Calculated properties

We ran RPBE on the (100) facet of ordered Cd₀.₈Hg₀.₂Te (I4̄, #82) (10.3 Å slab) (remark: doubtful: it includes the strain energy of another functional's geometry) and found that its surface energy σ is 0.38 J/m2.